HISS predicts that the (10-11) Li2CaAg2As2 surface (space group R-3m) (11.2 Å slab) (remark: doubtful: it includes the strain energy of another functional's geometry) has a surface energy of 0.82 J/m2.

DFT-PBEsol predicts that AuAsTe (space group C2/m) has a volume of 24.4 A^3/atom.

PET-MAD-S 1.6 (machine-learned potential) gives a neutral Mg vacancy (next to 2 Al, 8 Mg and 2 Zn) in Mg6ZnAl (space group C2/m) (32-atom cell, from the pure elements) a ΔEf of 0.82 eV.

hybrid DFT (HSE06) gives a neutral Se vacancy defect (next to 5 Pb and 1 Sn) in Pb5Sn2Se7 (space group P-1) (28-atom supercell, referenced to the pure elements) (remark: doubtful: it includes the strain energy of another functional's geometry) a ΔEf of 2.17 eV.

PBEsol+DMFT gives the (0 0 1) Ni2PtF8 surface (space group C2/m) (8.3 Å slab) (remark: not the ground state) a max. long-lived d moment (PM state) of 1.935 Bohr magnetons and a max. d-shell μ_inst of 1.953 Bohr magnetons.

vdW-DF2 predicts that the (1 1 0) CoPdNi2 surface (space group P4/mmm) (9.1 Å slab) has a density of states within about 0.2 eV of the Fermi energy of 1.322 states/eV per atom, a DOS spin polarization near EF of -69.60 % and a highest spin moment of any atom of 1.873 Bohr magnetons.

GW (G0W0 from r2SCAN) gives CdZn2SeTe2 (space group C222) a calculated widest gap in the density of states around EF of 0.701 eV and a calculated occupied-unoccupied gap of 0.701 eV.

PET-OMat-S (machine-learned potential) gives CoPt (space group P4/nmm) a ΔHf of -0.06 eV per atom. As measured, CoPt (P4/mmm) has a formation enthalpy of -26.8 kJ/mol (ordered).

DFT (LDA) gives a sheet of SnSe2 (space group R-3m) (2-layer-thick film) an electron affinity of 5.67 eV. When SnSe2 (P-3m1) is measured, the electron affinity is 5.18 eV (n-type).

DFT (r2SCAN) gives CaMgMo2O8 (space group P422) a volume of 11.7 A^3/atom.

DFT-PBEsol predicts that In2Ga2S5Se (space group C2) has a calculated occupied-unoccupied gap of 0.052 eV.

MS-B86bl predicts that an Ir substitutional on Rh in Hf3Rh2Co (space group P4/mmm) (x_Ir = 12.5%) (remark: doubtful) has a total magnetization of the cell of 5.548 Bohr magnetons.